Simulation summary

Formula; Space group; System; Method; Mean atomic volume [Å³/atom]
Mg4ZnS2Se3; Imm2; +0.75% biaxial strain in the (001) plane; PBEsol; 24.0
Mo3In; Pm-3n; -; PET-OMAD-S (machine-learned potential); 16.1